First-principles data

| compound | symmetry | system | functional | remark | quadrupole coupling constant C_Q(²⁷Al) [MHz] | N↑ − N↓ in the atom's Voronoi cell [electrons] |
|---|---|---|---|---|---|---|
| wurtzite AlN | P63mc | Si on Al's site next to interstitial N, charge -1, spin 1/2, about C1 symmetry, nucleus: Al with 4 N at 1.89 to 1.93 Å, 2.7 Å from the atom with the most spin | DD-PBE0 on HSE06 geometries | this charge is never the stable one | -1.91 | 0.088 |
| sapphire (aluminum(III) oxide) | - | Irᵢ defect, charge +2, spin 1/2, about Ci symmetry, nucleus: Al with 6 O at 1.78 to 2.15 Å, 2.29 Å from the atom with the most spin, mean of 2 alike | r2SCAN on HSE06 geometries | - | -4.62 | -0.003 |